r2SCAN gives the recoil ejection of HfCl from the surface of hydroxylated monoclinic HfO₂(1̄11) (2.3 terminal and 2.3 bridging OH per nm²) with 0.8 HCl per nm² added (kick along the outward normal to the group HfCl as a whole, which has 6 Hf-O bonds to the surface and whose Hf lies 2.41 Å below the highest atom, 1.31 nm² cell at 0 K) (remark: not checked against measurements) an unrelaxed binding energy of HfCl (cost of removal as a neutral unit, all atoms fixed) of 21.45 eV. r2SCAN on r2SCAN+rVV10 geometries predicts that a C atom (in C2H5OSb; bonded to 3 H and C) of the adsorbed product of the step O-Sb(OEt)2* + H → O-Sb(OEt)* + EtOH (earlier: Sb(OEt)3 binds at O-H and loses OEt as EtOH) on silanol-terminated SiO₂ (α-cristobalite, (101) face) with 4.9 single ≡Si–OH sites per nm² (coverage 0.61 per nm²) (remark: the product may have lower forms; less sure, as electrons probably drifted into a level that the hole pulls down) has a q_Bader(C) with the core hole (hole charge included) of -1.11 e and a gain in QTAIM electron population of the adsorbate due to the core hole (exaggerates the charge transfer) of 0.07. HSE06-D3(BJ)//r2SCAN+rVV10 with a CCSD(T) cluster correction predicts that the reaction SiH4(g) + H* → SiH3* + H2(g) (exchange with a surface group; the molecule's Si atom gives one of its own H atoms to the leaving group, and takes the surface's) at a surface Si atom on (112̄0) face of 4H-SiC terminated by hydrogen (1.07 nm² cell) (remark: not checked against measurements) has an E_ads before reaction (negative = bound) of -0.25 eV, a reaction energy from separated reactants to separated products of 0.16 eV, a reaction energy from isolated reactants to adsorbed products (before desorption) of 0.15 eV and an energy required to desorb the gaseous product of 0.01 eV. HSE06 gives substitutional Ir on the Ti site (Ir_Ti) in tetragonal TiSrO₃ (space group No. 140) (net spin 2 μB at charge +1 and 1 μB at charge 0) (remark: depends on the cell's size; may include a distortion of the host itself; such energies were too low in their lab check) a vertical emission energy for recombination of a conduction band electron with the defect in charge state +1 of 0.83 eV, a vertical absorption energy for exciting an electron from the defect at charge 0 to the conduction band of 2.59 eV, a vertical emission energy for radiative capture of a hole by the defect in charge state 0 of 0.77 eV and a vertical photoionization energy for hole emission from charge state +1 of 2.53 eV. optB88-vdW//rev-vdW-DF2 predicts that the reaction Mo(N(CH3)2)4* → Mo(CH3NCH2)(N(CH3)2)3* + H* on Si-terminated tetragonal MoSi2(112) precovered with 4.8 I per nm² (1.65 nm² cell) (remark: the same calculation in rev-vdW-DF2 missed its lab check on clean surfaces' barriers; the layer rearranges into a higher form than its reference, and a lower one may exist; any barrier to entering the layer is left out) has an Ea,app (from the gas-phase reactant) of -0.54 eV. r2SCAN predicts that grain boundary diffusion of C along the Σ5 (310)[001] symmetric tilt grain boundary in fcc Ir (remark: this method missed its lab check) has a substitutional carbon energy relative to the most stable carbon state there of 1.11 eV and an energy of the C interstitial relative to the lowest-energy C configuration there of 0.00 eV. r2SCAN+rVV10 gives the band of the antisymmetric Mo-O stretch of O bonded to Mo (one mode per cell) at the reacting site before the step O-H* + O-MoO2Cl* → (O)2MoO2* + HCl (earlier: MoO2Cl2 binds at O-H and loses Cl as HCl) on 2×1-reconstructed (100) face of silicon with each row consisting of identically oriented OH–Si–Si–H dimers (1.2 nm² cell) an average length of the stretching bonds of 1.699 Å and a longitudinal Cartesian force constant between the bonded atoms of 46.4 eV/Å². PBEsol predicts that the polar Pca2₁ phase of HfO₂ with 6.25 cat.% Sn (clamped to the polar phase's (001) plane at +2% biaxial strain, in its own lowest orientation, one quasi-random Hf30Sn2O64 cell) (remark: not checked against measurements) has a total energy relative to the ferroelectric orthorhombic (Pca2_1) film of -12.7 meV per formula unit. r2SCAN gives an As dangling bond (back-bonded to two Ga and one In) near the Al₂O₃/In₀.₅Ga₀.₅As(110) interface (1.1 Å into the In0.5Ga0.5As from interface 2, the lower (110) face of In0.5Ga0.5As against Al2O3, total charge 0, reaction: As-H → bare As + H in a nearby bond) (remark: one path at one site in one model; the products have a lower arrangement; only H's modes are counted; not checked against measurements) a ZPE correction to Ea,fwd with ordinary hydrogen (protium) of -0.110 eV, a ZPE correction to Ea,fwd with D in place of H of -0.078 eV, a zero-point shift of the backward barrier, protium of -0.087 eV, a zero-point correction to the reverse barrier with deuterium of -0.061 eV, a ZPE correction to the reaction energy (H) of -0.023 eV and a zero-point energy contribution to ΔE of reaction, with deuterium of -0.016 eV. HSE06 on r2SCAN geometries gives a Ga atom (bonded to 4 O; 2.76 Å from the defect) at interstitial H (charge -1; as H on metal; nearest metals Ga at 1.5 Å, Ga at 2.5 Å, Ga at 2.8 Å, Ga at 3.0 Å and Ga at 3.1 Å) in a-Ga-Zn-O (cation ratio Ga:Zn = 2:1) (remark: such values missed their lab check; a learned potential made the glass; usually not the lowest form at this charge) a ⁷¹Ga quadrupole coupling constant (C_Q) of 18.1 MHz. r2SCAN ΔSCF on HSE06 geometries gives an O atom (bonded to 1 H at 0.97 Å and 3 Hf at 2.19 to 2.37 Å; bonded to the added H; 1.1 Å into the amorphous HfO2 from the SiO2/HfO2 interface nearest the channel's lower face) at interstitial H (charge +1; 1.2 Å into the amorphous HfO2 from the SiO2/HfO2 interface nearest the channel's lower face) in a stack of HfO₂ on Si(110) with an interfacial SiO₂ layer (remark: atoms' shifts narrowly missed their lab check; one small model of the interface; a final state kept from drawing electrons into an empty level; includes this model's interface dipole) an O 1s XPS peak shift on the binding-energy scale, measured from the mean position inside the defect-free amorphous SiO₂ covering the top of the channel of 1.02 eV. PBEsol predicts that Mn occupying a Si site at the coincidence-site-lattice Σ5 (310)[001] symmetric tilt boundary in fluorite NiSi₂ (one solute atom per 0.92 nm²) (remark: not checked against measurements) has a lowest segregation energy, referenced to a substitutional site in bulk NiSi₂ (negative values favour segregation) of 0.06 eV. PBEsol predicts that Ca migration by the interstitial mechanism in cubic Y2O3 (space group Ia-3) (path: the lowest for long-range travel, charge +2) (remark: not checked against measurements) has an activation energy for migration of 1.56 eV, a migration volume (positive if pressure raises the barrier) of 5.6 Å³, a biaxial strain sensitivity of the activation energy for migration, (001) plane, tension positive, signed minimum over orientations of -171 meV/%, a biaxial strain sensitivity of the activation energy for migration, (001) plane, tension positive, signed maximum over orientations of 25 meV/%, a smallest signed change in migration barrier per unit tensile strain over all orientations, uniaxial stress along [110] of -143 meV/% and a (∂Em/∂ε)_max over orientations, uniaxial stress along [110], tension positive of 58 meV/%. HSE06 predicts that substitutional Mn on the Sn site (Mn_Sn) in rutile SnO₂ (space group No. 136) (net spin 4 μB at charge +1 and 3 μB at charge 0) has a generalized coordinate change ΔQ, charge states +1/0 of 2.72 amu^½ Å and a maximum displacement of any atom between the q = +1 and q = 0 geometries of 0.15 Å. transition-state theory on r2SCAN+rVV10 predicts that the reaction O-SiH(NMe2)2* + H2O → O-SiH(NMe2)(OH)* + HNMe2 (co-reactant's ligand exchange; following O-H* + SiH(NMe2)3 → O-SiH(NMe2)2* + HNMe2; the grafted Si is bonded to one O of the surface) on a-InGaZnO₄ (6.9 OH/nm²) (1.16 nm² cell) (remark: this method missed its lab check on barriers; a higher saddle may lie on the way; one patch of a glass that a learned potential made) has a common logarithm of the reaction rate in s⁻¹ per open site under 1 Torr of reactant gas at 100 °C of 0.0, a common logarithm of the reaction rate in s⁻¹ per open site under 1 Torr of reactant gas at 200 °C of 0.4, a common logarithm of the reaction rate in s⁻¹ per open site under 1 Torr of reactant gas at 300 °C of 0.7, a common logarithm of the reaction rate in s⁻¹ per open site under 1 Torr of reactant gas at 400 °C of 0.9, a base-10 log of the elementary-step rate constant, in s⁻¹, from the adsorbed initial state at 100 °C of 0.8 and a base-10 log of the elementary-step rate constant, in s⁻¹, from the adsorbed initial state at 200 °C of 3.2. HSE06 gives Cr interstitial migration in rhombohedral AlLaO₃ (space group No. 167) (path: the lowest for long-range travel, charge +2) (remark: not checked against measurements) an activation energy for migration of 2.05 eV. LAK on r2SCAN geometries gives an In atom (bonded to 5 O; 2.95 Å from the defect) at an O vacancy holding two H (charge +2; as one H on metal and a hydroxyl; the missing O was bonded to 2 In and 1 Ga; nearest metals Ga at 1.8 Å, In at 2.3 Å, In at 2.9 Å, In at 3.7 Å and Ga at 3.7 Å) in a-In-Ga-O (cation ratio In:Ga = 1:1) (remark: such values missed their lab check, which had only other elements; a learned potential made the glass) a ¹¹⁵In NQCC (C_Q) of 376 MHz. ωB97M-V/SMD//B3LYP-D4 gives the transition state in the aqueous cleavage of the Sn-O bond of Sn(OH)2F-OSn(OH)3 (a cluster model of SnO2) by acid hydrolysis with H3O⁺ (3 further explicit waters, etchant at 1 mol/L, hydrolysis; at this point: Sn-O breaks) a Wiberg bond index of the Sn–O bond to the leaving group of 0.07. ωB97X-D3(BJ) predicts that the oxidative addition Pt(CH₃)₂(CO)₂(g) + N₂H₄(g) → Pt(CH₃)₂(NH₂)₂(CO)₂(g) has a Hirshfeld atomic charge on platinum in reactant 1 of 0.27 e, a N-N bond length (reacting bond, second reactant) of 1.42 Å, a MBO of the reacting N–N bond in reactant 2 of 1.08 and a q_Hirshfeld(N) at the reaction site in reactant 2 of -0.23 e. PBEsol on rescaled RPBE geometries gives Br trapped at a vacancy in Ni (space group No. 225) (ferromagnetic, Br next to 12 Ni) (remark: not checked against measurements; the small cell strains the interstitial, raising its energy) an Eb of interstitial Br to the vacancy (no ZPE, Eb > 0 for attraction) of 5.56 eV and a Br–vacancy binding energy (relative to interstitial Br, positive for attraction, including RPBE zero-point energy) of 5.59 eV. rev-vdW-DF2//r2SCAN+rVV10 gives the reaction Zr* + 4 F* + 2 CO(g) → Zr vacancy + ZrF4(CO)2(g) at a top Zr atom (originally bonded to 6 F) on amorphous ZrF₄ (1.39 nm² cell) (remark: not checked against measurements; one site of one small amorphous model) an energy of the overall reaction per atom removed of 1.91 eV. PBEsol on r2SCAN geometries predicts that Ge-for-Ru substitution in amorphous Ru₄₆W₂₈N₂₆ (mean over sites) (remark: not checked against measurements; a learned potential made the glass; only 1 site gave a value; sites were chosen for an easy hop of the host's atom) has a jump barrier into an adjacent ruthenium vacancy of 0.13 eV and a vacancy-mechanism activation energy referenced to Ru self-diffusion, ΔEm − Eb with Eb positive for attraction of -0.82 eV. PBEsol + Landauer transport gives the fcc Rh Σ9 (114)[11̄0] symmetrical tilt grain boundary containing Mn (substituting for Rh, 0.82 solute atoms per nm²) (remark: the same calculation in r2SCAN missed its lab check on pure metals' clean boundaries; what a magnetic solute adds depends strongly on the functional; may not be converged) a spin-up specific resistance of 0.903 fΩ m² and a spin-down channel area-specific resistance of 0.923 fΩ m². r2SCAN ΔSCF on r2SCAN+rVV10 geometries predicts that a Hf atom (in C12H35HfN4; bonded to 4 N, and to O of the surface) of reacted Hf(NEtMe)4 (turned into C12H35HfN4 (with H3 from the slab, on O)) on (111) face of TiN with a full O adlayer, one-third H-capped, occupying the positions of the missing next N layer (coverage 0.62 per nm²) (remark: not checked against measurements; an idealized termination; other products may be lower; less sure for a transition metal in a compound) has a core-level Hf 4f7/2 binding-energy shift (relative to Hf bonded to 4 N in gaseous Hf(NEtMe)4, after adding the adsorbate-free surface's work function) of 0.47 eV, an initial-state part of the Hf 4f7/2 shift (relative to Hf bonded to 4 N in gaseous Hf(NEtMe)4, after adding the adsorbate-free surface's work function) of 3.04 eV and a final-state (screening) part of the Hf 4f7/2 shift (relative to Hf bonded to 4 N in gaseous Hf(NEtMe)4, after adding the adsorbate-free surface's work function) of -2.57 eV.